crystal, space group, case, method, remark, result
SrIn2Se2S2, Cccm, conduction electrons, HSE06 with spin–orbit coupling, -, maximum PF/τ at room temperature with a Seebeck coefficient of at least 100 μV/K in magnitude 6.6 ×10¹⁰ W/(m K² s)
Mg4TeSe2S, P-4m2, conduction electrons, r2SCAN with spin–orbit coupling, -, max. power factor/τ (T = 300 K) 2.4 ×10¹⁰ W/(m K² s)
SrP2, P21/c, conduction electrons, HSE06 with spin–orbit coupling, -, max. power factor/τ (T = 300 K) 5.5 ×10¹⁰ W/(m K² s)
BaSrCaWO6, P-1, positive charge carriers (holes), r2SCAN with spin–orbit coupling, "The holes are so heavy that they may hop rather than move in bands, which the calculation assumes", max. power factor/τ (T = 600 K) 19 ×10¹⁰ W/(m K² s); max. power factor/τ (T = 900 K) 21 ×10¹⁰ W/(m K² s)
W3MoSe6S2, P3m1, electrons, HSE06 with spin–orbit coupling, -, maximum PF/τ at 900 K with a Seebeck coefficient of at least 100 μV/K in magnitude 12 ×10¹⁰ W/(m K² s)
orthorhombic Bi2Se3, Pnma, positive charge carriers (holes), HSE06 with spin–orbit coupling, -, max. power factor/τ (T = 300 K) 11 ×10¹⁰ W/(m K² s); max. power factor/τ (T = 600 K) 24 ×10¹⁰ W/(m K² s); max. power factor/τ (T = 900 K) 32 ×10¹⁰ W/(m K² s)
NaNbSe2, P63/mmc, positive charge carriers (holes), r2SCAN with spin–orbit coupling, "The undoped crystal's own electrons and holes change the coefficient by 10 μV/K or more up to 10¹⁸ per cm³ at 600 K and up to 10¹⁹ at 900 K, and the second set's often at heavier doping and lower temperature too. Those values hang on the gap, and on giving electrons and holes the same relaxation time. r2SCAN usually makes a gap too narrow. HSE06 gives these bands a gap of 0.97 eV", maximum PF/τ at 600 K with a Seebeck coefficient of at least 100 μV/K in magnitude 24 ×10¹⁰ W/(m K² s)
Ba2CaBi2, Cmc21, conduction electrons, r2SCAN with spin–orbit coupling, "The undoped crystal's own electrons and holes change the coefficient by 10 μV/K or more up to 10¹⁸ per cm³ at 900 K, and the second set's often at heavier doping and lower temperature too. Those values hang on the gap, and on giving electrons and holes the same relaxation time. r2SCAN usually makes a gap too narrow. HSE06 gives these bands a gap of 0.95 eV", max. power factor/τ (T = 300 K) 5.3 ×10¹⁰ W/(m K² s); max. power factor/τ (T = 600 K) 14 ×10¹⁰ W/(m K² s)
beta-K2Te2, P63/mmc, electrons, HSE06 with spin–orbit coupling, -, maximum PF/τ at 600 K with a Seebeck coefficient of at least 100 μV/K in magnitude 7.5 ×10¹⁰ W/(m K² s); maximum PF/τ at 900 K with a Seebeck coefficient of at least 100 μV/K in magnitude 15 ×10¹⁰ W/(m K² s)
CsHSi2O5, Pnma, positive charge carriers (holes), HSE06 with spin–orbit coupling, "The holes are so heavy that they may hop rather than move in bands, which the calculation assumes", max. power factor/τ (T = 300 K) 9.2 ×10¹⁰ W/(m K² s); max. power factor/τ (T = 600 K) 11 ×10¹⁰ W/(m K² s); max. power factor/τ (T = 900 K) 11 ×10¹⁰ W/(m K² s)
Sb2F7, P21/m, conduction electrons, HSE06 with spin–orbit coupling, -, max. power factor/τ (T = 900 K) 17 ×10¹⁰ W/(m K² s)
Ta3Ru5B2, P4/mbm, conduction electrons, HSE06 with spin–orbit coupling, -, max. power factor/τ (T = 600 K) 1.7 ×10¹⁰ W/(m K² s); max. power factor/τ (T = 900 K) 1.8 ×10¹⁰ W/(m K² s)
PdGeS3, C2/m, positive charge carriers (holes), r2SCAN with spin–orbit coupling, "The undoped crystal's own electrons and holes change the coefficient by 10 μV/K or more up to 10¹⁸ per cm³ at 900 K, and the second set's often at heavier doping and lower temperature too. Those values hang on the gap, and on giving electrons and holes the same relaxation time. r2SCAN usually makes a gap too narrow. HSE06 gives these bands a gap of 2.22 eV", max. power factor/τ (T = 300 K) 8.2 ×10¹⁰ W/(m K² s); max. power factor/τ (T = 900 K) 31 ×10¹⁰ W/(m K² s)
rucklidgeite (PbBi2Te4), -, conduction electrons, r2SCAN with spin–orbit coupling, "The undoped crystal's own electrons and holes change the coefficient by 10 μV/K or more up to 10¹⁸ per cm³ at 300 K, up to 10¹⁹ at 600 K and up to 10²⁰ at 900 K, and the second set's often at heavier doping and lower temperature too. Those values, of which some even have their sign reversed, hang on the gap, and on giving electrons and holes the same relaxation time. r2SCAN usually makes a gap too narrow. HSE06 gives these bands a gap of 0.11 eV", max. power factor/τ (T = 600 K) 33 ×10¹⁰ W/(m K² s); max. power factor/τ (T = 900 K) 55 ×10¹⁰ W/(m K² s)
cubic TiP2O7, Pa-3, positive charge carriers (holes), r2SCAN with spin–orbit coupling, "The holes are so heavy that they may hop rather than move in bands, which the calculation assumes", max. power factor/τ (T = 300 K) 11 ×10¹⁰ W/(m K² s); max. power factor/τ (T = 600 K) 11 ×10¹⁰ W/(m K² s); max. power factor/τ (T = 900 K) 11 ×10¹⁰ W/(m K² s)
CsSb2S4, P-1, positive charge carriers (holes), r2SCAN with spin–orbit coupling, -, max. power factor/τ (T = 900 K) 20 ×10¹⁰ W/(m K² s)
Na6Ge2S7, C2/c, positive charge carriers (holes), r2SCAN with spin–orbit coupling, "The holes are so heavy that they may hop rather than move in bands, which the calculation assumes", max. power factor/τ (T = 300 K) 6.7 ×10¹⁰ W/(m K² s); max. power factor/τ (T = 600 K) 9.6 ×10¹⁰ W/(m K² s)
2H delafossite YCuO2, -, positive charge carriers (holes), HSE06 with spin–orbit coupling, -, max. power factor/τ (T = 300 K) 30 ×10¹⁰ W/(m K² s); max. power factor/τ (T = 600 K) 57 ×10¹⁰ W/(m K² s); max. power factor/τ (T = 900 K) 72 ×10¹⁰ W/(m K² s)
Ba3Sc2S6, I4/mmm, positive charge carriers (holes), HSE06 with spin–orbit coupling, -, maximum PF/τ at 900 K with a Seebeck coefficient of at least 100 μV/K in magnitude 20 ×10¹⁰ W/(m K² s)
Bi2Sn2Te5, P-3m1, electrons, r2SCAN with spin–orbit coupling, "The undoped crystal's own electrons and holes change the coefficient by 10 μV/K or more up to 10¹⁹ per cm³ at 300 K, up to 10²⁰ at 600 K and up to 10²⁰ at 900 K, and the second set's often at heavier doping and lower temperature too. Those values, of which some even have their sign reversed, hang on the overlap, and on giving electrons and holes the same relaxation time. r2SCAN can close a real gap. HSE06 gives these bands no gap", max. power factor/τ (T = 600 K) 27 ×10¹⁰ W/(m K² s); max. power factor/τ (T = 900 K) 44 ×10¹⁰ W/(m K² s)
Ba2Lu2O5, P4/mmm, positive charge carriers (holes), HSE06 with spin–orbit coupling, -, max. power factor/τ (T = 300 K) 21 ×10¹⁰ W/(m K² s); max. power factor/τ (T = 600 K) 57 ×10¹⁰ W/(m K² s); max. power factor/τ (T = 900 K) 74 ×10¹⁰ W/(m K² s)
MgSb4Te7, P-3m1, electrons, r2SCAN with spin–orbit coupling, "The undoped crystal's own electrons and holes change the coefficient by 10 μV/K or more up to 10¹⁸ per cm³ at 300 K, up to 10¹⁹ at 600 K and up to 10¹⁹ at 900 K, and the second set's often at heavier doping and lower temperature too. Those values hang on the gap, and on giving electrons and holes the same relaxation time. r2SCAN can close a real gap. HSE06 gives these bands a gap of 0.12 eV", max. power factor/τ (T = 300 K) 5.8 ×10¹⁰ W/(m K² s); max. power factor/τ (T = 600 K) 19 ×10¹⁰ W/(m K² s)
IrP3O9, P-1, electrons, r2SCAN with spin–orbit coupling, -, max. power factor/τ (T = 600 K) 7.9 ×10¹⁰ W/(m K² s); max. power factor/τ (T = 900 K) 7.6 ×10¹⁰ W/(m K² s)
Cs2KRh(CN)6, P21/c, electrons, r2SCAN with spin–orbit coupling, "The electrons are so heavy that they may hop rather than move in bands, which the calculation assumes", max. power factor/τ (T = 300 K) 2.1 ×10¹⁰ W/(m K² s); max. power factor/τ (T = 600 K) 1.3 ×10¹⁰ W/(m K² s); max. power factor/τ (T = 900 K) 0.96 ×10¹⁰ W/(m K² s)
Bi2Ge2Se5, P-3m1, holes, HSE06 with spin–orbit coupling, -, maximum PF/τ at room temperature with a Seebeck coefficient of at least 100 μV/K in magnitude 22 ×10¹⁰ W/(m K² s)
BaPbF6, R-3, positive charge carriers (holes), HSE06 with spin–orbit coupling, "The holes are so heavy that they may hop rather than move in bands, which the calculation assumes", max. power factor/τ (T = 300 K) 23 ×10¹⁰ W/(m K² s); max. power factor/τ (T = 600 K) 24 ×10¹⁰ W/(m K² s); max. power factor/τ (T = 900 K) 24 ×10¹⁰ W/(m K² s)
RbZn(HSeO3)2Br, P2/c, conduction electrons, r2SCAN with spin–orbit coupling, -, max. power factor/τ (T = 900 K) 19 ×10¹⁰ W/(m K² s)
MgZn4S5, P3m1, positive charge carriers (holes), r2SCAN with spin–orbit coupling, -, maximum PF/τ at room temperature with a Seebeck coefficient of at least 100 μV/K in magnitude 4.1 ×10¹⁰ W/(m K² s)
LaPdAs, P63/mmc, positive charge carriers (holes), HSE06 with spin–orbit coupling, -, max. power factor/τ (T = 300 K) 1.8 ×10¹⁰ W/(m K² s); max. power factor/τ (T = 900 K) 12 ×10¹⁰ W/(m K² s)
příbramite (CuSbSe2), Pnma, positive charge carriers (holes), r2SCAN with spin–orbit coupling, "The undoped crystal's own electrons and holes change the coefficient by 10 μV/K or more up to 10¹⁸ per cm³ at 600 K and up to 10²⁰ at 900 K, and the second set's often at heavier doping and lower temperature too. Those values, of which some even have their sign reversed, hang on the gap, and on giving electrons and holes the same relaxation time. r2SCAN usually makes a gap too narrow", maximum PF/τ at room temperature with a Seebeck coefficient of at least 100 μV/K in magnitude 11 ×10¹⁰ W/(m K² s)
Mg4CdTe5, P3m1, conduction electrons, HSE06 with spin–orbit coupling, -, maximum PF/τ at 900 K with a Seebeck coefficient of at least 100 μV/K in magnitude 4.3 ×10¹⁰ W/(m K² s)
Sr2Bi3, Pnna, conduction electrons, HSE06 with spin–orbit coupling, -, max. power factor/τ (T = 600 K) 1.8 ×10¹⁰ W/(m K² s)